Computed values

CsRbSiTe3 [C2/m] by r²SCAN+rVV10 → magnetic moment 0.00 μB per atom
Nb3Re3AlSi2 [P-62m] by DFT-PBE → density ρ 11.12 g/cm3, energy relative to the most stable decomposition products 60 meV per atom, cohesive energy (E_coh) 6.75 eV per atom, Fermi-level density of states 0.74 per eV per atom